{"formula": "zincblende AlP", "case": "(1 1 0) facet, 5.8 Å slab", "xc": "PBE", "E_vac − E_VBM [eV]": 5.58}
{"formula": "Zn5S2Te3", "sg": "R3m", "case": "(11-20) surface, 8.2 Å film", "xc": "PBE0", "E_vac − E_VBM [eV]": 6.30}
{"formula": "CdSbS₂Cl", "sg": "Pnma, No. 62", "case": "(0 0 1) facet, 12.8 Å slab", "xc": "MS2", "E_vac − E_VBM [eV]": 5.62}
{"formula": "Sr₂MgB₂O₆", "sg": "C2/m, No. 12", "case": "(1 0 0) facet, 8.0 Å slab", "xc": "PBEsol", "E_vac − E_VBM [eV]": 4.43}
{"formula": "SnSi₂Ge₃", "sg": "P3m1, No. 156", "case": "(11-20) facet, 4.0 Å film with H-terminated surfaces", "xc": "PBE", "E_vac − E_VBM [eV]": 4.96}
{"formula": "LiGaS₂", "sg": "Pna2₁, No. 33", "case": "(0 1 0) facet, 3.9 Å slab", "xc": "optB88-vdW", "E_vac − E_VBM [eV]": 6.77}
{"formula": "Sb₂SeTe₂", "sg": "R3m, No. 160", "case": "ultrathin sheet, layer count 2", "xc": "r2SCAN+D4", "remark": "doubtful", "E_vac − E_VBM [eV]": 4.56}
{"formula": "Hf₂SnS₃Se₃", "sg": "Cm, No. 8", "case": "ultrathin sheet, layer count 2", "xc": "PBE", "remark": "doubtful", "E_vac − E_VBM [eV]": 6.04}